DFT results

[r²SCAN] orthorhombic Sr2SnSi2 in Cmmm: optical reflectivity R at 450 nm = 45 %, optical reflectivity R at 550 nm = 38 %, optical reflectivity R at 633 nm = 42 %, optical reflectivity R at 650 nm = 43 %
[r²SCAN] delta-Ga: density of states at the Fermi energy = 0.34 per eV per atom
[r²SCAN] trigonal Ba3Pb2PaO9 in P-3m1: ρλ figure of merit along the worst transport axis = 312 ×10⁻¹⁶ Ω m²
[r2SCAN+rVV10] monoclinic Li2SrCdCl6 in C2/c: average Bader volume per Li atom = 3.7 Å³, average Bader volume per Sr atom = 18.7 Å³, average Bader volume per Cd atom = 16.4 Å³, average Bader volume per Cl atom = 34.2 Å³
[r²SCAN] orthorhombic V15Au in Pmmm: smallest vanadium–vanadium separation d_min = 2.32 angstrom, shortest V–Au distance = 2.68 angstrom
[r2SCAN+rVV10] rhombohedral CsLiB2Br8 in R-3: electron effective mass for density of states calculations = 6.0 m_0, effective conduction band density of states (300 K) = 3.7e+20 cm⁻³, spacing of the two lowest CBs = 0.00 eV, m_h = 5.1 m_0, hole density-of-states effective mass = 15 m_0, effective density of states for holes at room temperature = 1.4e+21 cm⁻³
[r²SCAN] CdGe2O5 in P-1: hydrostatic pressure coefficient of the energy gap = 54.4 meV/GPa, calculated band gap volume deformation potential = -6.68 eV, calculated dE_g^dir/d ln V = -7.75 eV, hydrostatic bulk modulus = 123 GPa
[r2SCAN+rVV10] tetragonal BiAl2Te4 in P4/nnc: hole eff. mass (ab plane) = 0.44 m_0, hole effective mass along the c axis = 1.4 m_0
[r²SCAN] tetragonal ScSi2 in I41/amd: CIELAB lightness L* = 77, CIELAB a* (+ red, − green) = 0.00, colour coordinate b* = 3, chroma (C*_ab) = 3
[r2SCAN+rVV10] triclinic Li2PbThCl8 in P-1: splitting of the top two valence bands = 0.35 eV
[r²SCAN] rhombohedral Mg4Ta3NbN8 in R-3m: reflection dip wavelength λ_dip = 560 nm, reflectivity at the bottom of the spectral dip = 8 %
[r²SCAN] cubic Mg3SnN in Pm-3m: optical reflectivity R at 450 nm = 32 %, optical reflectivity R at 550 nm = 27 %, optical reflectivity R at 633 nm = 20 %, optical reflectivity R at 650 nm = 22 %
[r2SCAN+U] monoclinic NaV2O4 in C2/c: electron effective mass for density of states calculations = 4.7 m_0, effective conduction band density of states (300 K) = 2.6e+20 cm⁻³, CB1–CB2 separation within the CBM spin channel = 0.00 eV, E_CBM(opposite spin) − E_CBM = 0.93 eV, m_h = 2.2 m_0, hole density-of-states effective mass = 1.7 m_0
[r2SCAN+rVV10] monoclinic C12H11CdN9O3 in C2: electron effective mass m* (in-plane) = 3.0 m_0, electron effective mass for density of states calculations = 5.0 m_0, effective conduction band density of states (300 K) = 2.8e+20 cm⁻³, spacing of the two lowest CBs = 0.43 eV, m_h = 25 m_0, effective mass of holes within the layers = 17 m_0
[r²SCAN] fischesserite (Ag3AuSe2): ratio of bulk to shear moduli (K/G) = 4.31, longitudinal wave velocity = 2.89 km/s, sound velocity v_T (shear mode) = 1.22 km/s, average sound velocity = 1.38 km/s, Debye characteristic temperature = 148 K, amorphous limit of the lattice thermal conductivity = 0.39 W m⁻¹ K⁻¹
[r²SCAN] monoclinic KPaVO5 in C2/c: hole effective mass at 10° from the a axis = 5.2 m_0, hole eff. mass (10° from ab-plane normal) = 12 m_0, m_h* along b = 16 m_0
[r²SCAN] orthorhombic LiZrPt in Cmcm: CIELAB lightness L* = 74, CIELAB a* (+ red, − green) = 2, colour coordinate b* = 6, chroma (C*_ab) = 7
[r²SCAN] tetragonal CoPdP in P4/nmm: reflection dip wavelength λ_dip = 430 nm, reflectivity at the bottom of the spectral dip = 38 %
[r²SCAN] Ba2Pd3ZnSn4 in P-4m2: Ba-5d N(E_F) per eV per Ba atom = 0.51, Pd-4d N(E_F) per eV per Pd atom = 0.25, Zn-3d N(E_F) per eV per Zn atom = 0.011, Sn-5s N(E_F) per eV per Sn atom = 0.049, Sn-5p N(E_F) per eV per Sn atom = 0.58
[r2SCAN+U shifted to the HSE06 gap] Li3Mn2(HP2O7)(P2O7) in P1: n(0) = 1.60, optical permittivity ε_opt = 2.55, optical constant n at 589 nm = 1.61, long-wavelength birefringence = 0.035, birefringence value (Δn) at λ = 589 nm = 0.037, Abbe number V_d = 71
[r²SCAN] Ba4N12Te in R-3: calculated E_gap with SO coupling = 0.00 eV
[r2SCAN+rVV10] monoclinic C9H12N2O5 in C2: N 2p orbital occupancy per atom = 3.9, DOS-weighted average of E − E_VBM over occupied N 2p states = -6.77 eV
[r²SCAN] tetragonal NbCo3Ga2 in P4/mmm: largest magnetic moment from the spin density integrated over an atomic sphere = 1.35 μB
[r²SCAN] orthorhombic La3Mg2Au3Al in Amm2: imaginary part of the interband dielectric function at 3 eV = 8.6, imaginary part of the interband dielectric function at 5 eV = 6.7